Calculated properties

In2SeS, free-standing 2D crystal
functional: RPBE
remark: doubtful
valence band maximum below the vacuum level: 6.11 eV

ZrNb2V3N6 (P3m1), +1% uniaxial strain along [0001]
functional: PBE
D(E) averaged from about 0.4 eV below to about 0.4 eV above E_F: 0.399 states/eV per atom
E_strain: 1.580 meV atom⁻¹
uniaxial stress σ (positive in tension): 5.453 GPa

Ba2ZrPbO6 (Fm-3m)
functional: r²SCAN+rVV10
CBM effective mass: 0.37 m_e

cubic KNbO3, +2.25% biaxial strain in the (001) plane
functional: r2SCAN
calculated electronic band gap: 1.83 eV

alpha-NiS (P63/mmc), +1.2% shear strain between [11-20] and [1-100]
functional: PBE
D(E) averaged from about 0.2 eV below to about 0.2 eV above E_F: 0.666 states/eV per atom
mean Fermi velocity ⟨v_F⟩: 3.301 10⁵ m/s
E_strain: 0.102 meV atom⁻¹
tangential stress: 0.228 GPa

TiO2 (P42/nmc)
functional: B3LYP
calculated electronic band gap: 4.30 eV
experimental value: TiO2 (anatase, I41/amd): band gap = 3.18 eV

InAl3As4 (P2/m)
functional: r2SCAN
D(E) averaged from about 0.2 eV below to about 0.2 eV above E_F: 0.220 states/eV per atom

Sr3Ti2CrO9 (Cmmm)
functional: PBE+U
highest spin moment of any atom: 2.340 Bohr magnetons

Hg2AsBr (P3m1)
functional: SevenNet-0 (machine-learned potential)
V/N: 28.7 Å³/atom

CoRhNiAl3 (P3m1)
functional: PBEsol
net magnetization: 0.09 μB per atom

WMoN2 (P-3m1), +2% biaxial strain in the (11-20) plane
functional: PBE
V/N: 10.4 Å³/atom

alpha-Bi2O3 (P21/c), +3% biaxial strain in the (010) plane, other dimensions held
functional: r2SCAN
avg. NN distance r_NN: 2.152 Å
shortest O–neighbor distance in the first coordination shell: 2.131 Å
largest O–ligand distance in the first coordination shell: 2.733 Å

TaPtSe4 (P2/m)
functional: optB88-vdW
D(E) averaged from about 0.2 eV below to about 0.2 eV above E_F: 0.557 states/eV per atom

Sb4Se3Te3 (Pmn21), +1% biaxial strain in the (010) plane
functional: PBE+D3
CBM effective mass: 0.17 m_e

CoCl3 (P3212), on the lattice of CrCl3
functional: rVV10
avg. NN distance r_NN: 2.297 Å
avg. NN distance at the Co site (6 neighbors): 2.298 Å

tetragonal YOCl (P4/nmm)
functional: PBE0
calculated electronic band gap: 7.14 eV